First-principles data

| compound | case | method | remark | Arrhenius E_a of the reaction from the adsorbed state at 250 °C [eV] | log10 of the rate constant from the adsorbed state in s⁻¹ at 250 °C | common logarithm of the rate coefficient for the reverse process (per second) at 250 °C | log10 of the reactive uptake coefficient at 250 °C |
|---|---|---|---|---|---|---|---|
| amorphous SiO2 with 4.1 OH/nm² | reaction Ru(chd)(CO)3 → Ru(chd)(CO)2* + CO (Ru(chd)(CO)3 = tricarbonyl(1,3-cyclohexadiene)ruthenium) at a full inhibitor layer of trimethoxy(propyl)silane (bound by Si(nPr)(OMe)3 + H* → SiC5H13O2* + CH4O; 2.8 per nm²), less one molecule per cell,, 1.45 nm² slab cell, gas phase at 10 Pa | transition-state theory on rev-vdW-DF2//r2SCAN+rVV10 | not checked against measurements; an unconfirmed saddle; one patch of a glass that a learned potential made; the slab has a lower form; with estimated vibrations | 1.65 | -3.3 | 10.9 | -16.1 |